Computed values

compound; space group; method; result
V2BeSiO8; C2, No. 5; r2SCAN; theoretical minimum direct band gap 3.58 eV
Zn4AlP (zinc aluminum phosphide); F-43m, No. 216; HSE06; "theoretical minimum direct band gap 2.74 eV; calculated density 1.59 g/cm3; ΔE vs. competing phases 562 meV atom⁻¹"